r2SCAN+rVV10 predicts that the band of the Ge-Cl stretch of Cl bonded to Ge (one mode per cell) at the reacting site before the step Cl* + H* → HCl(g) (at two neighbouring top atoms (Ge-Cl and Ge-H)) on otherwise hydrogen-terminated Si(111) surface (computational cell 1.2 nm² in area) has a ⟨d⟩ of the stretching bonds of 2.202 Å and a bond-parallel Cartesian force constant k_∥ between the two bonded atoms of 10.9 eV/Å².
DFT-PBEsol gives the band of the O-H stretch of OH bonded to Si (one mode per cell) at the reacting site before the step Sn-O-H* + HfCl4 → Sn-O-HfCl3* + HCl (earlier: SnCl4 binds at O-H and loses Cl as HCl, then H2O replaces the grafted group's Cl with OH, releasing HCl (three times)) on (101) surface of α-cristobalite SiO₂ with 4.9 Q³ silanols/nm² (computational cell 1.6 nm² in area) a ⟨d⟩ of the stretching bonds of 0.974 Å.
DFT-PBEsol predicts that the band of the antisymmetric C-H stretch of CH3 bonded to N (the 2nd highest in wavenumber of 3 such; 4 modes per cell) at the reacting site after the step N-H* + Hf(NMe2)4 → N-Hf(NMe2)3* + HNMe2 on amorphous Si₃N₄ at surface coverages of 4.3 nm⁻² for NH₂ and 4.3 nm⁻² for NH (computational cell 1.2 nm² in area) (remark: one small patch, and a learned potential made the glass; the product may have lower forms) has a ⟨d⟩ of the stretching bonds of 1.106 Å.
DFT-PBEsol gives the band of the O-H stretch of hydrogen-bonded OH bonded to three Hf (one mode per cell) at the reacting site after the step O-H* + O-MoO2Cl* → (O)2MoO2* + HCl (earlier: MoO2Cl2 binds at O-H and loses Cl as HCl) on OH-covered monoclinic HfO₂(1̄11) (2.3 terminal OH nm⁻², 2.3 bridging OH nm⁻²) (computational cell 1.3 nm² in area) (remark: other bonds also changed, which the equation doesn't show; the product may have lower forms) a ⟨d⟩ of the stretching bonds of 0.991 Å.